DFT results

crystal	symmetry	theory	electronic DOS in a window of about ±0.2 eV centered on the Fermi energy [states/eV per atom]	mean Fermi speed [10⁵ m/s]
NiB	Cmcm	PBE	0.303	4.307